Simulation summary

| Compound | Case | Functional | WBI_min(Au–O_carboxyl) | Highest Au–O(carboxyl) Wiberg bond order | Wiberg index W_Au–OH | WBI for the Au–O$_{water}$ bond |
|---|---|---|---|---|---|---|
| aqueous [Au(C2O4)(OH)(H2O)] | square planar, singlet, ligand bound by 2 carboxyl O; ligand, in any protonation state: oxalate | ωB97M-V/SMD//B3LYP-D4 with no outer waters | 0.35 | 0.46 | 0.54 | 0.31 |